Calculated properties

We ran transition-state theory on r²SCAN+rVV10 (no better than guessing on published processes) on the initial uptake of AlCl3 after the inhibitor aniline (100 Pa; a full layer wherever it stays) on bare W(110) versus amorphous Si3N4 with 4.3 NH2 and 4.3 NH per nm² (precursor at 10 Pa) (remark: this method missed its lab check on sticking probabilities; first steps on ideal surfaces, not a film's selectivity; one patch of a glass that a learned potential made; the slab has a lower form; this approach missed its lab check on selectivity; uptake on Si3N4 may be too high; uptake on W(110) may be too high) and found that its log10(R_W(110)/R_Si3N4) for uptake at 150 °C is 0.0, its log10(R_W(110)/R_Si3N4) for uptake at 250 °C is 0.0 and its log10(R_W(110)/R_Si3N4) for uptake at 350 °C is 0.0.